According to TASK, monoclinic O8Si3Sn (space group C2/m, no. 12) has a hole mass (harmonic mean over directions) of 1.317 m_e.
According to DFT (PBEsol), rhombohedral In2PSb (space group R3m, no. 160) has a density of states within about 0.4 eV of the Fermi level of 0.072 states/eV per atom.
According to DFT (PBE), v_Zn^{0} (site 3 of 4) in monoclinic MgO5Zn4 (space group Cm, no. 8) (supercell of 30 atoms) has a mean outward shift of the defect site's first shell of neighbours of 0.228 Å and a largest shift of a host atom of 0.252 Å.
At the optB88-vdW level, Va_V^{0} in hexagonal C2MnV (space group P-6m2, no. 187) (supercell of 36 atoms) shows a density of states within about 0.4 eV of the Fermi level of 0.421 states/eV per atom.
According to rSCAN, Au_Rh in tetragonal Rh2Si2Y (space group I4/mmm, no. 139) (1 in every 10 substituted) (remark: doubtful: it includes the strain energy of another functional's geometry) has a substitution energy of 1.9 eV.
At the r2SCAN meta-GGA level, V substituting for W in WMoO6 (space group Pm) (1 in 4) (remark: doubtful: it includes the strain energy of another functional's geometry) shows a substitution energy of 1.8 eV.
According to LAK, trigonal Li5Na (space group P-3m1, no. 164) (remark: doubtful: it includes the strain energy of another functional's geometry) has an energy of formation of 0.0 eV per atom.
According to r2SCAN meta-GGA, a two-dimensional structure of Nb2PdS6 has a work function of 5.7 eV.